Calculated properties

When CF₄ adsorbed on an amorphous HfO₂ surface carrying 6.7 F per nm² (molecular adsorption, coverage 0.84 nm⁻²) is calculated with r²SCAN+rVV10 (remark: one small patch, and a learned potential made the glass; the surface is metastable, as it has a lower form), the closest bonding distance of adsorbate F to surface Hf is 2.74 Å and the largest change in d(C–F) from the free to the adsorbed molecule is 0.024 Å.